orthorhombic NiSi(100) slab (#62), 12.7 Å film | r²SCAN (remark: doubtful: it includes the strain energy of another functional's geometry) | surface energy γ: 2.34 J/m²